DFT results

formula & symmetry & system & functional & remark & result \\
\hline
rhombohedral zirconium disulphide (ZrS$_2$) & No. 166 & -1.5% biaxial strain in the (0001) plane & vdW-DF2 & - & V/N 25 Å^3/atom \\
Mn3Sn & Pm-3m & - & r²SCAN & not the ground state & net magnetic moment μ 2.8 Bohr magnetons per atom \\
cubic LiTaIrAl & No. 216 & at 12 GPa & PBEsol+D3(BJ)-ATM & - & lowest Γ-point phonon frequency excluding acoustic modes (imaginary reported as negative) 202.0 1/cm; n$_e$ − n$_o$ 0.000 \\
Ca3NSb & P63/mmc & - & PET-MAD-S 1.6 (machine-learned potential) & - & lowest Γ-point phonon frequency excluding acoustic modes (imaginary reported as negative) 59.54 1/cm \\
triclinic TlGaCl$_5$F & No. 1 & - & PBEsol & doubtful & harmonic mean of the directional hole effective masses 2.055 m_e \\
monoclinic InAl$_2$As$_2$Sb & No. 6 & - & r²SCAN & - & heat of formation -0.4 eV/atom \\
BiSb3SSeTe4 & Cm & - & SevenNet-0+D3(BJ) (machine-learned potential) & - & V/N 30 Å^3/atom \\
monoclinic La$_3$Y$_3$Bi$_3$Te$_2$Se & No. 8 & - & HSE06 & - & electronic DOS in a window of about ±0.4 eV centered on the Fermi energy 0.389 states/eV per atom \\
rhombohedral SnAs$_2$Te$_4$ & No. 166 & - & r²SCAN+rVV10 & without LO-TO splitting & maximum zone-center phonon frequency (no LO-TO splitting) 192 1/cm \\
TaMo2Ga & P4/mmm & - & r²SCAN+rVV10 & - & electronic DOS in a window of about ±0.2 eV centered on the Fermi energy 0.665 states/eV per atom; mean Fermi velocity ⟨v$_F$⟩ 3.755 10⁵ m/s \\
tetragonal RbI$_2$ & No. 139 & - & HSE06 & without LO-TO splitting & maximum zone-center phonon frequency (no LO-TO splitting) 175 1/cm \\
monoclinic Mg$_2$Al$_3$GaO$_8$ & No. 8 & - & HSE06+BSE & - & refractive index n at 589 nm with electron-hole interaction 1.843 \\
cubic barium aluminum tantalate (Ba$_2$AlTaO$_6$) & No. 225 & - & r²SCAN & without LO-TO splitting & maximum zone-center phonon frequency (no LO-TO splitting) 782 1/cm \\
trigonal SrCaAg$_2$Ga$_2$ & No. 164 & - & r²SCAN & - & ρ 5.587 g/cm³; mean distance to the closest neighbouring atom 2.889 angstrom; lattice parameter a 4.646 angstrom; lattice parameter c 7.679 angstrom; ⟨d$_{NN}$⟩ (Ag site, 3-fold coordination) 2.682 angstrom \\
tetragonal LaRu$_2$Si$_2$B & No. 123 & - & HISS & - & calculated bandgap energy 0.0 eV \\
AuTi$_{3}$N & Pm-3m & ε$_{biax}$ = +1% in the (001) plane & r²SCAN & - & V/N 14 Å^3/atom \\
rhombohedral In$_2$Ga$_3$AsSb$_4$ & No. 160 & - & PET-OMat-S+D3(BJ) (machine-learned potential) & - & Hill-averaged shear modulus G$_H$ 24.08 GPa; isotropic Young's modulus in the Voigt–Reuss–Hill (VRH) scheme 61.96 GPa; elastic modulus C$_{11}$ 84.07 GPa; elastic modulus C$_{12}$ 32.48 GPa; elastic modulus C$_{13}$ 26.80 GPa; elastic modulus C$_{33}$ 95.21 GPa \\
W2RhNi & Pmm2 & - & optB88-vdW & - & V/N 14 Å^3/atom \\
monoclinic BaPd$_2$Sn & No. 12 & - & MS1 & - & electronic DOS in a window of about ±0.4 eV centered on the Fermi energy 0.540 states/eV per atom \\
trigonal Hf$_6$N$_2$O & No. 162 & - & MACE-MPA-0 (machine-learned potential) & - & elastic modulus C$_{44}$ 91.04 GPa; Poisson's ratio (Hill) 0.293; polycrystalline P-wave velocity 5.001 km/s; transverse acoustic velocity v$_T$ in polycrystalline form 2.708 km/s; Debye temperature from elastic wave velocities 361.7 K \\
monoclinic KTl$_2$InBr$_4$ & No. 10 & -2.4% biaxial strain in the (100) plane & r²SCAN & - & V/N 36 Å^3/atom \\
rhombohedral Hf$_2$W$_3$Pt & No. 166 & - & PET-OMat-S (machine-learned potential) & - & Hill-averaged shear modulus G$_H$ 80.81 GPa; isotropic Young's modulus in the Voigt–Reuss–Hill (VRH) scheme 215.8 GPa; elastic modulus C$_{11}$ 330.1 GPa; elastic modulus C$_{12}$ 172.8 GPa; elastic modulus C$_{13}$ 151.3 GPa; elastic modulus C$_{33}$ 357.2 GPa \\
cubic MgHfAuZn & No. 216 & - & HSE06 & - & bulk modulus 109 GPa \\
NaZnAsO4 & I-4 & +2% uniaxial strain along [100] & PBEsol & without LO-TO splitting & maximum zone-center phonon frequency (no LO-TO splitting) 806 1/cm \\
tetragonal Cs$_4$Na$_4$PoTe$_3$ & No. 107 & - & PBEsol & - & V/N 40 Å^3/atom \\
LaTi2Si2C & P4/mmm & - & LAK & doubtful: it includes the strain energy of another functional's geometry & heat of formation -0.8 eV/atom \\
Mg2Rh3In & Cmmm & -1.5% uniaxial strain along [100] & PBEsol & - & lowest Γ-point phonon frequency excluding acoustic modes (imaginary reported as negative) 84.69 1/cm \\
tetragonal Ge$_2$SnSSe$_2$ & No. 107 & - & PBEsol & - & V/N 23 Å^3/atom \\
rhombohedral W$_3$PN$_2$ & No. 155 & - & HSE06 & doubtful: it includes the strain energy of another functional's geometry & mixing energy relative to WN and WP in the P$\bar{6}$m2 structure 278.9 meV per atom \\
tetragonal PtZn$_3$ & No. 123 & - & r²SCAN & - & lattice parameter a 2.893 angstrom; lattice parameter c 6.834 angstrom; ρ 11.36 g/cm³; mean distance to the closest neighbouring atom 2.655 angstrom; average distance d$_{avg}$ from Zn to the 12 nearest atoms 2.746 angstrom \\
cubic TaMn$_4$Os & No. 216 & - & HSE06 & - & lowest Γ-point phonon frequency excluding acoustic modes (imaginary reported as negative) 136.5 1/cm \\
tetragonal IrNi$_2$InB & No. 123 & - & HSE06 & - & V/N 13 Å^3/atom \\